{"formula": "AlK2ICl4", "sg": "Pbcm, no. 57", "case": "(110) facet", "xc": "band alignment in G0W0 (on r2SCAN's bands)", "remark": "about 0.8 eV more on a face of like energy", "G0W0 ionization potential of the most stable surface [eV]": 7.06, "depth of the G0W0 conduction band minimum below the vacuum level at the most stable surface [eV]": 0.95}